DFT results

HSE06 hybrid DFT predicts that the Al_{Sn} defect in rutile tin dioxide (P4₂/mnm, no. 136) (charge +1, spin 1, about C1 symmetry, nucleus: Sn with 6 O at 2.06 to 2.11 Å, 3.64 Å from the atom with the most spin, mean of 2 alike) (remark: the isotropic part lacks core polarization) has an a_iso(¹¹⁹Sn) of 12.7 MHz and an anisotropic ¹¹⁹Sn hyperfine coupling constant b (A∥ = a + 2b) of 0.30 MHz.